Computed values

r2SCAN predicts that PdNi2 (#71) has a largest atomic moment of 0.92 μB, a magnetisation of 0.62 T, a size of the spin polarisation at Fermi level of 80 % and a lead of parallel spins over the best other order of 49 meV per magnetic atom.

r2SCAN gives Ta2Fe3Ge (R-3m) a largest atomic moment of 2.33 μB, a magnetisation of 0.00 T, a size of the spin polarisation at Fermi level of 0.00 % and a lead of parallel spins over the best other order of -13 meV per magnetic atom.

r2SCAN gives Y3N2 (#166) (remark: the magnetic order is undecided) a largest atomic moment of 0.10 μB, a magnetisation of 0.02 T and a lead of parallel spins over the best other order of 2 meV per magnetic atom.

r2SCAN+U gives orthorhombic VCrO4 a largest atomic moment of 2.38 μB, a magnetisation of 0.00 T and a lead of parallel spins over the best other order of -8 meV per magnetic atom. As measured, it has an ordered moment of 2.1 μB (for Cr, 4.2 K).